DFT-PBE run on rhombohedral Bi2Te2Se in R-3m, isolated sheet, layer count 1 finished: electron effective mass m* = 0.09 m0